First-principles data

Crystal; Symmetry; Case; Theory; Result
CaSF; Cmce; at 300 K; DFT (r2SCAN); "lattice thermal conductivity 3.7 W m⁻¹ K⁻¹; lattice contribution to thermal conductivity in the isotopically pure limit 3.7 W m⁻¹ K⁻¹; phonon thermal conductivity for a grain size of 100 nm 3.1 W m⁻¹ K⁻¹; phonon thermal diffusivity Dph 1.7 mm²/s; CV/V 2.16 MJ/(m³ K); specific-heat-weighted anharmonic phonon linewidth in percent of frequency 2.6"
hafnium titanate; P21212; at 300 K; DFT (r2SCAN); "lattice thermal conductivity along the a axis 5.0 W m⁻¹ K⁻¹; b-axis lattice thermal conductivity 6.3 W m⁻¹ K⁻¹; κL,c 3.4 W m⁻¹ K⁻¹"
Sc2Te5O13; P-1; at 300 K; r2SCAN+rVV10; "lattice thermal conductivity along the a axis 2.7 W m⁻¹ K⁻¹; b-axis lattice thermal conductivity 2.0 W m⁻¹ K⁻¹; κL,c 1.7 W m⁻¹ K⁻¹"
TlNdS2; R-3m; at 300 K; r2SCAN+rVV10; "lattice thermal conductivity along the a axis 2.3 W m⁻¹ K⁻¹; b-axis lattice thermal conductivity 2.3 W m⁻¹ K⁻¹; κL,c 1.4 W m⁻¹ K⁻¹"